Task: estimate the DFT (r2SCAN) result for oxygen-vacancy-assisted migration of oxygen-site chlorine in HfSiO$_{4}$ (space group I4$_{1}$/amd, #141) (path: the lowest for long-range travel, charge +3) (remark: a rival form or path lies close; not checked against measurements).
Answer: energy barrier to migration with the cell volume changed hydrostatically by -1.5% 3.321 eV, energy barrier to migration with the cell volume changed hydrostatically by +1.5% 3.191 eV, hopping barrier for (001) biaxial strain of -2% 3.255 eV, hopping barrier for (001) biaxial strain of +2% 3.184 eV, minimum hopping barrier among orientations at ε = -1% under uniaxial stress σ ∥ [100] 3.137 eV and minimum hopping barrier among orientations at ε = +1% under uniaxial stress σ ∥ [100] 3.120 eV

Task: estimate the DFT-PBEsol result for nickel-vacancy-assisted migration of nickel-site gallium in B31 NiSi (path: the lowest for long-range travel along one line) (remark: a rival form or path lies close; not checked against measurements).
Answer: energy barrier to migration with the cell volume changed hydrostatically by -1.5% 2.399 eV, energy barrier to migration with the cell volume changed hydrostatically by +1.5% 2.148 eV, hopping barrier for (001) biaxial strain of -2% 2.330 eV, hopping barrier for (001) biaxial strain of +2% 2.072 eV, migration barrier E$_{m}$, uniaxially stressed along [100] to -1% strain 2.325 eV and migration barrier E$_{m}$, uniaxially stressed along [100] to +1% strain 2.219 eV

Q: What does DFT (r2SCAN) give for gold interstitial migration in HfZrO$_{4}$ (space group Pc, #7) (an ordered alloy, path: the lowest for long-range travel along one line, charge +3) (remark: depends on the cell's size; a rival form or path lies close; not checked against measurements)?
A: The energy barrier to migration with the cell volume changed hydrostatically by -1.5% is 1.808 eV, the energy barrier to migration with the cell volume changed hydrostatically by +1.5% is 1.931 eV, the hopping barrier for (001) biaxial strain of -2% is 1.485 eV, the hopping barrier for (001) biaxial strain of +2% is 2.286 eV, the migration barrier E$_{m}$, uniaxially stressed along [100] to -1% strain is 1.781 eV and the migration barrier E$_{m}$, uniaxially stressed along [100] to +1% strain is 1.960 eV.

Task: estimate the DFT-PBEsol result for O migration by the interstitial mechanism in fluorite-type CoSi2 (space group Fm-3m) (path: the lowest for long-range travel) (remark: not checked against measurements).
Answer: energy barrier to migration with the cell volume changed hydrostatically by -1.5% 0.883 eV, energy barrier to migration with the cell volume changed hydrostatically by +1.5% 0.887 eV, E$_{m}$ at -2% biaxial (001) in-plane strain, most favourable orientation 1.001 eV, E$_{m}$ at +2% biaxial (001) in-plane strain, most favourable orientation 0.930 eV, minimum hopping barrier among orientations at ε = -1% under uniaxial stress σ ∥ [100] 0.909 eV and minimum hopping barrier among orientations at ε = +1% under uniaxial stress σ ∥ [100] 0.930 eV

Task: estimate the DFT (r2SCAN) result for zinc-vacancy-assisted migration of zinc-site calcium in ZnO (path: the lowest for long-range travel within one plane, charge -2) (remark: a rival form or path lies close; not checked against measurements).
Answer: energy barrier to migration with the cell volume changed hydrostatically by -1.5% 1.210 eV, energy barrier to migration with the cell volume changed hydrostatically by +1.5% 1.174 eV, hopping barrier for (001) biaxial strain of +2% 1.350 eV, minimum hopping barrier among orientations at ε = -1% under uniaxial stress σ ∥ [100] 1.156 eV and minimum hopping barrier among orientations at ε = +1% under uniaxial stress σ ∥ [100] 1.222 eV

Task: estimate the DFT (r2SCAN) result for beryllium interstitial migration in alpha-Al$_{2}$O$_{3}$ (path: the lowest for long-range travel, charge +2) (remark: a rival form or path lies close; not checked against measurements).
Answer: energy barrier to migration with the cell volume changed hydrostatically by -1.5% 1.794 eV, energy barrier to migration with the cell volume changed hydrostatically by +1.5% 1.591 eV, hopping barrier for (001) biaxial strain of -2% 2.231 eV, hopping barrier for (001) biaxial strain of +2% 1.135 eV, minimum hopping barrier among orientations at ε = -1% under uniaxial stress σ ∥ [100] 1.735 eV and minimum hopping barrier among orientations at ε = +1% under uniaxial stress σ ∥ [100] 1.566 eV

Q: What does DFT (r2SCAN) give for boron interstitial migration in 3C-SiC (path: the lowest for long-range travel, charge +3) (remark: not checked against measurements)?
A: The energy barrier to migration with the cell volume changed hydrostatically by -1.5% is 3.015 eV, the energy barrier to migration with the cell volume changed hydrostatically by +1.5% is 2.830 eV, the E$_{m}$ at -2% biaxial (001) in-plane strain, most favourable orientation is 3.009 eV, the E$_{m}$ at +2% biaxial (001) in-plane strain, most favourable orientation is 2.675 eV, the minimum hopping barrier among orientations at ε = -1% under uniaxial stress σ ∥ [110] is 2.878 eV and the minimum hopping barrier among orientations at ε = +1% under uniaxial stress σ ∥ [110] is 2.757 eV.

Task: estimate the DFT (r2SCAN) result for indium-vacancy-assisted migration of indium-site zinc in bixbyite In$_{2}$O$_{3}$ (space group Ia$\bar{3}$, #206) (path: the lowest for long-range travel, charge -4) (remark: the pair may not be bound; a rival form or path lies close; not checked against measurements).
Answer: energy barrier to migration with the cell volume changed hydrostatically by -1.5% 2.049 eV, energy barrier to migration with the cell volume changed hydrostatically by +1.5% 1.952 eV, E$_{m}$ at -2% biaxial (001) in-plane strain, most favourable orientation 1.796 eV, E$_{m}$ at +2% biaxial (001) in-plane strain, most favourable orientation 1.760 eV, minimum hopping barrier among orientations at ε = -1% under uniaxial stress σ ∥ [110] 1.954 eV and minimum hopping barrier among orientations at ε = +1% under uniaxial stress σ ∥ [110] 1.961 eV

Task: estimate the DFT-PBEsol result for Ta migration by the vacancy mechanism in Cu (space group Fm-3m) (path: the lowest for long-range travel, on Cu's site, paired with a vacancy of Cu) (remark: a rival form or path lies close; this method missed its lab check).
Answer: energy barrier to migration with the cell volume changed hydrostatically by -1.5% 0.740 eV, energy barrier to migration with the cell volume changed hydrostatically by +1.5% 0.752 eV, E$_{m}$ at -2% biaxial (111) in-plane strain, most favourable orientation 0.681 eV, E$_{m}$ at +2% biaxial (111) in-plane strain, most favourable orientation 0.688 eV, minimum hopping barrier among orientations at ε = -1% under uniaxial stress σ ∥ [100] 0.721 eV and minimum hopping barrier among orientations at ε = +1% under uniaxial stress σ ∥ [100] 0.699 eV

Q: What does DFT (r2SCAN) give for magnesium-vacancy-assisted migration of magnesium-site aluminum in MgO (path: the lowest for long-range travel, charge -1) (remark: a rival form or path lies close; not checked against measurements)?
A: The energy barrier to migration with the cell volume changed hydrostatically by -1.5% is 2.333 eV, the energy barrier to migration with the cell volume changed hydrostatically by +1.5% is 2.137 eV, the E$_{m}$ at -2% biaxial (001) in-plane strain, most favourable orientation is 2.415 eV, the E$_{m}$ at +2% biaxial (001) in-plane strain, most favourable orientation is 2.046 eV, the minimum hopping barrier among orientations at ε = -1% under uniaxial stress σ ∥ [110] is 2.234 eV and the minimum hopping barrier among orientations at ε = +1% under uniaxial stress σ ∥ [110] is 2.133 eV.

Q: What does DFT-PBEsol give for titanium-vacancy-assisted migration of titanium-site silicon in alpha-Ti (path: the lowest for long-range travel within one plane) (remark: a rival form or path lies close; this method missed its lab check)?
A: The energy barrier to migration with the cell volume changed hydrostatically by -1.5% is 1.166 eV, the energy barrier to migration with the cell volume changed hydrostatically by +1.5% is 1.097 eV, the hopping barrier for (001) biaxial strain of -2% is 1.290 eV, the hopping barrier for (001) biaxial strain of +2% is 0.966 eV, the minimum hopping barrier among orientations at ε = -1% under uniaxial stress σ ∥ [100] is 1.100 eV and the minimum hopping barrier among orientations at ε = +1% under uniaxial stress σ ∥ [100] is 1.105 eV.

Task: estimate the DFT (r2SCAN) result for silver interstitial migration in Si (path: the lowest for long-range travel, charge +1) (remark: this method missed its lab check).
Answer: energy barrier to migration with the cell volume changed hydrostatically by -1.5% 0.386 eV, energy barrier to migration with the cell volume changed hydrostatically by +1.5% 0.319 eV, E$_{m}$ at -2% biaxial (001) in-plane strain, most favourable orientation 0.413 eV, E$_{m}$ at +2% biaxial (001) in-plane strain, most favourable orientation 0.300 eV, minimum hopping barrier among orientations at ε = -1% under uniaxial stress σ ∥ [110] 0.347 eV and minimum hopping barrier among orientations at ε = +1% under uniaxial stress σ ∥ [110] 0.323 eV

Task: estimate the DFT-PBEsol result for ruthenium-vacancy-assisted migration of ruthenium-site platinum in Ru (path: the lowest for long-range travel within one plane) (remark: a rival form or path lies close; this method missed its lab check).
Answer: energy barrier to migration with the cell volume changed hydrostatically by -1.5% 2.639 eV, energy barrier to migration with the cell volume changed hydrostatically by +1.5% 2.463 eV, hopping barrier for (001) biaxial strain of -2% 2.672 eV, hopping barrier for (001) biaxial strain of +2% 2.363 eV, minimum hopping barrier among orientations at ε = -1% under uniaxial stress σ ∥ [100] 2.517 eV and minimum hopping barrier among orientations at ε = +1% under uniaxial stress σ ∥ [100] 2.489 eV

Task: estimate the DFT (r2SCAN) result for phosphorus interstitial migration in AlAs (path: the lowest for long-range travel, charge -1) (remark: not checked against measurements).
Answer: energy barrier to migration with the cell volume changed hydrostatically by -1.5% 1.023 eV, energy barrier to migration with the cell volume changed hydrostatically by +1.5% 1.018 eV, E$_{m}$ at -2% biaxial (001) in-plane strain, most favourable orientation 0.976 eV, E$_{m}$ at +2% biaxial (001) in-plane strain, most favourable orientation 0.948 eV, minimum hopping barrier among orientations at ε = -1% under uniaxial stress σ ∥ [110] 1.022 eV and minimum hopping barrier among orientations at ε = +1% under uniaxial stress σ ∥ [110] 0.978 eV

Task: estimate the DFT (r2SCAN) result for gallium-vacancy-assisted migration of gallium-site aluminum in GaP (path: the lowest for long-range travel, charge -3) (remark: a rival form or path lies close; not checked against measurements).
Answer: energy barrier to migration with the cell volume changed hydrostatically by -1.5% 2.080 eV, energy barrier to migration with the cell volume changed hydrostatically by +1.5% 2.076 eV, E$_{m}$ at -2% biaxial (001) in-plane strain, most favourable orientation 1.881 eV, E$_{m}$ at +2% biaxial (001) in-plane strain, most favourable orientation 1.930 eV, minimum hopping barrier among orientations at ε = -1% under uniaxial stress σ ∥ [110] 2.013 eV and minimum hopping barrier among orientations at ε = +1% under uniaxial stress σ ∥ [110] 2.045 eV

Task: estimate the DFT (r2SCAN) result for chlorine interstitial migration in cubic diamond (C) (path: the lowest for long-range travel, charge -1) (remark: a change of spin could lower the barrier; this method missed its lab check).
Answer: energy barrier to migration with the cell volume changed hydrostatically by -1.5% 2.413 eV, energy barrier to migration with the cell volume changed hydrostatically by +1.5% 2.301 eV, E$_{m}$ at +2% biaxial (001) in-plane strain, most favourable orientation 2.063 eV and minimum hopping barrier among orientations at ε = +1% under uniaxial stress σ ∥ [110] 2.356 eV

Q: What does DFT (r2SCAN) give for Zr migration by the vacancy mechanism in wurtzite AlN (space group P63mc) (path: the lowest for long-range travel, on Al's site, paired with a vacancy of Al, charge -2) (remark: a rival form or path lies close; not checked against measurements)?
A: The energy barrier to migration with the cell volume changed hydrostatically by -1.5% is 3.077 eV, the energy barrier to migration with the cell volume changed hydrostatically by +1.5% is 2.969 eV, the hopping barrier for (001) biaxial strain of -2% is 2.744 eV, the hopping barrier for (001) biaxial strain of +2% is 3.121 eV, the minimum hopping barrier among orientations at ε = -1% under uniaxial stress σ ∥ [100] is 2.987 eV and the minimum hopping barrier among orientations at ε = +1% under uniaxial stress σ ∥ [100] is 3.058 eV.

Q: What does DFT (r2SCAN) give for ruthenium interstitial migration in polar orthorhombic HfO$_{2}$ (space group Pca2$_{1}$, #29) (path: the lowest for long-range travel along one line, charge +1) (remark: a rival form or path lies close; the supercell may bias an open shell's anisotropy; a loosely converged saddle; a doubtful electronic state; not checked against measurements)?
A: The energy barrier to migration with the cell volume changed hydrostatically by -1.5% is 2.512 eV, the energy barrier to migration with the cell volume changed hydrostatically by +1.5% is 2.424 eV, the hopping barrier for (001) biaxial strain of +2% is 2.427 eV, the migration barrier E$_{m}$, uniaxially stressed along [100] to -1% strain is 2.532 eV and the migration barrier E$_{m}$, uniaxially stressed along [100] to +1% strain is 2.477 eV.

Task: estimate the DFT (r2SCAN) result for lithium interstitial migration in InP (path: the lowest for long-range travel, charge +1) (remark: this method missed its lab check).
Answer: energy barrier to migration with the cell volume changed hydrostatically by -1.5% 0.630 eV, energy barrier to migration with the cell volume changed hydrostatically by +1.5% 0.613 eV, E$_{m}$ at -2% biaxial (001) in-plane strain, most favourable orientation 0.625 eV, E$_{m}$ at +2% biaxial (001) in-plane strain, most favourable orientation 0.604 eV, minimum hopping barrier among orientations at ε = -1% under uniaxial stress σ ∥ [110] 0.616 eV and minimum hopping barrier among orientations at ε = +1% under uniaxial stress σ ∥ [110] 0.613 eV

Q: What does DFT (r2SCAN) give for F migration by the interstitial mechanism in alpha-quartz GeO2 (space group P3121) (path: the lowest for long-range travel along one line, charge -1) (remark: a rival form or path lies close; not checked against measurements)?
A: The energy barrier to migration with the cell volume changed hydrostatically by -1.5% is 0.215 eV, the energy barrier to migration with the cell volume changed hydrostatically by +1.5% is 0.294 eV, the hopping barrier for (001) biaxial strain of -2% is 0.161 eV, the hopping barrier for (001) biaxial strain of +2% is 0.384 eV, the minimum hopping barrier among orientations at ε = -1% under uniaxial stress σ ∥ [100] is 0.229 eV and the minimum hopping barrier among orientations at ε = +1% under uniaxial stress σ ∥ [100] is 0.276 eV.

Task: estimate the DFT-PBEsol result for Ir migration by the vacancy mechanism in fcc Ir (space group Fm-3m) (path: a nearest-neighbour hop) (remark: this method missed its lab check).
Answer: energy barrier to migration with the cell volume changed hydrostatically by -1.5% 2.896 eV, energy barrier to migration with the cell volume changed hydrostatically by +1.5% 2.657 eV, E$_{m}$ at -2% biaxial (111) in-plane strain, most favourable orientation 2.881 eV, E$_{m}$ at +2% biaxial (111) in-plane strain, most favourable orientation 2.442 eV, minimum hopping barrier among orientations at ε = -1% under uniaxial stress σ ∥ [100] 2.721 eV and minimum hopping barrier among orientations at ε = +1% under uniaxial stress σ ∥ [100] 2.580 eV